We ran SevenNet-l3i5 (machine-learned potential) on NiSr2O4 (Fd-3m, No. 227) and found that its wavenumber of the lowest-lying optical phonon at the Brillouin zone centre (negative if imaginary) is -41.40 cm⁻¹.

We ran DFT (PBEsol) on ReHgF6 (R-3, No. 148) and found that its DOS near E_F (about ±0.2 eV) is 0.843 states/eV per atom, its spin polarization near the Fermi level is 99.96 % and its maximum local spin moment is 0.842 μB.

When C8H4Cr2Se8P2 (Cmce) is calculated with r2SCAN meta-GGA, the hole conductivity effective mass (directional harmonic mean) is 0.820 mₑ.

When Kr (Fm-3m, No. 225) is calculated with vdW-DF3-opt2, the volume per atom is 43.9 Å³ per atom.

When Sn2CaSrO6 (P4/mmm, No. 123) is calculated with MACE-MPA-0 (machine-learned potential), the wavenumber of the lowest-lying optical phonon at the Brillouin zone centre (negative if imaginary) is -127.7 cm⁻¹.

We ran HSE06+D3 on C8H10BrNO (P-1, No. 2) (remark: doubtful) and found that its hole conductivity effective mass (directional harmonic mean) is 6.709 mₑ.

We ran r²SCAN-L on MgSiCl6 (R-3, No. 148) and found that its volume per atom is 20.6 Å³ per atom.

When Ge4Se3Te (Pm, No. 6) is calculated with rev-vdW-DF2, the computed energy band gap is 0.43 eV.

We ran DFT (PBEsol) on In3LiRh2Y3 (P-62m, No. 189) and found that its heat of formation is -0.66 eV/atom.

When Co7Rh (Fm-3m, No. 225) (+4.5% biaxial strain in the (001) plane, other dimensions held) is calculated with DFT (PBEsol), the E_strain is 62.44 meV/atom and the mean in-plane normal stress in the tension-positive convention is 18.50 GPa.

We ran HSE06 hybrid DFT on MgCaPF (P4/nmm, No. 129) and found that its computed lowest direct band-gap energy E_dir is 2.365 eV.

When In3Co2Ag4Au3 (P3m1, No. 156) is calculated with r²SCAN+rVV10 (remark: doubtful: it includes the strain energy of another functional's geometry), the heat of formation is 0.13 eV/atom.